According to PBE0, O₉Pb₃Ti₂Zr (P4mm, No. 99) (+0.8% axial strain in the [001] direction) has a calculated smallest direct gap of 4.601 eV. At the DFT (PBEsol) level, Y4GaN5 (R-3m) shows a volume of 13.3 Å³/atom. According to DFT (PBEsol), Pd₅Zr (F-43m, No. 216) has a calculated band gap of 0.00 eV. According to EAM (force field), Al₈Cu₃Pt (C222, No. 21) has a volume of 16.0 Å³/atom. At the DFT (PBE) level, ordered Hf₀.₂₅Ti₀.₇₅O₂ (Cm, No. 8) shows a volume of 12.9 Å³/atom. According to DFT (PBE), B27 SiTi (+1% axial strain in the [100] direction) has a volume of 15.0 Å³/atom. At the MACE-MPA-0 (machine-learned potential) level, Cs2ScTa2O8 (P4/mmm) shows a formation energy of -2.50 eV/atom. At the DFT (PBEsol) level, ordered Mg₀.₄Cd₀.₆S₀.₈Te₀.₂ (I-4m2, No. 119) shows an elastic Debye temperature of 225.2 K. At the DFT (PBE) level, ordered Hf₀.₂₅Zr₀.₂₅Ti₀.₅Si₂ (C222, No. 21) shows a volume of 15.4 Å³/atom. According to PET-OMat-S (machine-learned potential), AuPb₄Rh (I422, No. 97) (ε_biax = +1% in the (001) plane) has a volume of 24.9 Å³/atom. According to PBE0@PBE, a two-dimensional (2D) nanosheet of AsBrZr (uniaxial strain ε_yy = +2.4%, y in-plane and ⊥ shortest lattice vector) has a calculated smallest direct gap of 3.086 eV. At the GFN1-xTB (tight binding) level, ordered Ga₀.₇₅Al₀.₂₅N (P-43m, No. 215) (biaxially strained by +2% in the (001) plane, cell otherwise fixed) shows an energy relative to the unstrained cell of 6.671 meV/atom and a mean in-plane stress, positive in tension of 3.960 GPa. According to SevenNet-0 (machine-learned potential), LaLuAl2O6 (I-42m) (at 1.5 GPa) has a lowest optical phonon at the zone centre (negative if imaginary) of -136.6 cm⁻¹. At the DFT (PBE) level, ordered Ba₀.₅Ca₀.₅HfO₃ (P4/mmm, No. 123) (remark: doubtful: it includes the strain energy of another functional's geometry) shows a formation energy of -3.37 eV/atom. According to GFN1-xTB (tight binding), CuAu-ordered GaP₀.₅As₀.₅ (P-4m2, No. 115) (biaxially strained by -3% in the (001) plane, cell otherwise fixed) has an energy relative to the unstrained cell of 19.58 meV/atom and a mean in-plane stress, positive in tension of -4.870 GPa. According to DFT (PBEsol), Bi₂Ni₃Sn₂ (C2/m, No. 12) (ε_biax = +1.5% in the (001) plane) has a volume of 19.2 Å³/atom. At the LDA+SOC level, a two-dimensional (2D) nanosheet of Cl₂Ti (fixed TiS₂ cell) shows a calculated band gap of 0.00 eV. At the DFT (r2SCAN) level, AlInGa6Sb6As2 (Imm2) (-1.6% uniaxial strain along [010]) shows a calculated band gap of 0.00 eV. At the SCAN level, Ga2NP (P-4m2) (-3.6% uniaxial strain along [100], other dimensions held) shows an energy relative to the unstrained cell of 14.51 meV/atom and a uniaxial stress, positive in tension of -9.459 GPa. At the DFT (PBE) level, HfSb₂Se₂Sr (P4mm, No. 99) shows a density of 7.049 g/cm³, a mean distance to the nearest neighbour of 2.886 Å, a lattice constant a of 4.150 Å, a lattice constant c of 9.133 Å and a mean distance from the Se site to its first shell of neighbours of 3.347 Å. At the DFT (PBE) level, ordered Ba₀.₅Ca₀.₅ZrO₃ (P4/mmm, No. 123) shows a calculated smallest direct gap of 3.277 eV. At the DFT-LDA level, 1T-CoTe₂ shows a density of states within about 0.2 eV of the Fermi level of 0.557 states/eV per atom and a mean Fermi velocity of 5.190 10⁵ m/s. According to SevenNet-l3i5 (machine-learned potential), CoPdSi₄ (P4/mmm, No. 123) (remark: doubtful: it relaxed to a cell whose proportions differ from the given one's by over 8%) has an elastic constant C44 of 30.50 GPa. According to DFT (PBE), Ti (P6/mmm, No. 191) (ε_biax = +3% in the (10-10) plane) (remark: without LO-TO splitting) has a highest zone-center phonon of 205 cm-1. According to DFT (PBEsol), FeInO₃ (Pm-3m, No. 221) has a density of states within about 0.2 eV of the Fermi level of 0.463 states/eV per atom, a spin polarisation near the Fermi level of -48.03 % and a largest spin moment on one atom of 2.566 μB. According to DFT (PBE), CHf₂N (P4/mmm, No. 123) has a lowest optical phonon at the zone centre (negative if imaginary) of 151.2 cm⁻¹. At the DFT (r2SCAN) level, BiBr₆Li (R-3, No. 148) (remark: doubtful: it includes the strain energy of another functional's geometry) shows a formation energy of -0.79 eV/atom. At the PET-OMAD-S (machine-learned potential) level, ordered Ni₃Ge₀.₅Si₀.₅ (P4/mmm, No. 123) (ε_biax = +1% in the (001) plane) shows an energy relative to the unstrained cell of 1.962 meV/atom and a mean in-plane stress, positive in tension of 2.869 GPa. According to DFT (PBEsol), fcc Cu has an elastic constant C44 of 95.04 GPa. In the lab, it shows a C44 of 75.7 GPa (fcc). At the MACE-MPA-0+D3(BJ) (machine-learned potential) level, HfS₅Se₃Sn₃ (Pm, No. 6) shows a bulk modulus of 37 GPa. According to DFT (r2SCAN), RuTi (Pm-3m, No. 221) (fixed HfRu cell) has a density of states within about 0.2 eV of the Fermi level of 0.226 states/eV per atom, a mean Fermi velocity of 6.227 10⁵ m/s, a shear modulus (Hill average) of 76.85 GPa, a Young's modulus (Hill average) of 188.1 GPa, an elastic constant C11 of 276.2 GPa and an elastic constant C12 of 32.11 GPa. According to DFT (PBEsol), InLaPd₂ (P6₃/mmc, No. 194) (remark: doubtful: the average over energy may be far from the value at the Fermi level itself, and can even change the other way) has a density of states within about 0.2 eV of the Fermi level of 0.526 states/eV per atom.